Computed values

Q: What does HSE06, with r²SCAN's spin-orbit correction give for Ba2SrMoO6 (space group P2_1/c)?
A: The calculated photodiode band gap is 3.61 eV.

Q: What does HSE06, with r²SCAN's spin-orbit correction give for lead disulfide (PbS2) (space group R-3m)?
A: The calculated photodiode band gap is 0.87 eV.